Calculated properties

Task: estimate the r2SCAN+rVV10 with HSE06 band edges result for NbAs₂(201̄)/CaMg₂N₂(101̄1) (remark: this method failed a lab check: a barrier's change between two metals on one substrate).
Answer: Schottky barrier to the conduction band 2.75 eV and Schottky barrier to the valence band 0.560 eV

Q: What does r2SCAN+rVV10 with HSE06 band edges give for Hf₃AlN(010)/K₂O(110) (remark: this method failed a lab check: a barrier's change between two metals on one substrate)?
A: The Schottky barrier to the conduction band is 0.390 eV and the Schottky barrier to the valence band is 2.83 eV.